Calculated properties

## vacancy-ordered double perovskite Rb2SnBr6 in Fm-3m, (111) surface, 19.1 Å film
DFT-LDA results
E_vac − E_VBM: 6.57 eV

## CoPtPdNi in No. 99
PET-OMat-S (machine-learned potential) results
volume per atom: 13.3 A^3/atom

## TiSi in No. 65, (010) facet, film thickness 4.1 Å
DFT (PBEsol) results
⟨dNN⟩: 2.600 Å
z_max − z_min of the slab's atomic positions: 2.079 Å
shortest interatomic distance d_min: 2.580 Å

## Nb6AsP5 in C2, Zr substituting for Nb (site 4 of 4), 1 in 30
r2SCAN meta-GGA results
cell parameter a: 4.754 Å
unit-cell parameter b: 11.57 Å
c: 7.509 Å
mean dopant–neighbour distance over the 6 closest atoms: 2.605 Å
volume change per atom: 0.541 %

## Ge3Si5 in Amm2, neutral Si vacancy (site 3 of 4), under +1% of biaxial strain in the (100) plane ({110} on the underlying cubic axes), 32-atom cell, Ge-rich
DFT-LDA results
remark: doubtful: it includes the strain energy of another functional's geometry
defect formation enthalpy ΔHf: 3.35 eV

## LaAu in No. 63, (010) facet, film thickness 11.4 Å
DFT (PBEsol) results
work function Φ: 2.78 eV

## MoS2, W substituting for Mo in a sheet, 1 in 12
DFT (PBEsol) results
electron affinity: 4.16 eV

## TiTaSi4 in No. 22, (110) facet, film thickness 6.2 Å
DFT (PBEsol) results
work function Φ: 4.28 eV